Calculations on AcMnTeO₆ (P312, trigonal) with PBEsol+SOC yield a maximum atom-resolved spin moment of 3.596 μ_B and a magnitude of the largest atomic orbital magnetic moment of 0.019 μ_B. With HSE06, we obtain for RbAgSiCl₆ (P312, trigonal) an average volume per atom of 30.1 Å^3/atom.